{"compound": "RbCdCl₃ (rubidium cadmium chloride)", "space_group": "P6₃/mmc", "system": "+0.75% biaxial strain in the (10-10) plane", "method": "ωB97X", "computed Eg^dir [eV]": 9.646}
{"compound": "Y₂TeS", "space_group": "R3m", "method": "DFT (r2SCAN)", "volume per atom [A^3/atom]": 25.0}
{"compound": "ScNbO₄ (scandium niobate)", "space_group": "Pnc2", "method": "PET-OMAD-S (machine-learned potential)", "K0 [GPa]": 156}
{"compound": "TaNbCuAl3", "space_group": "R3m", "method": "DFT (r2SCAN)", "volume per atom [A^3/atom]": 15.0}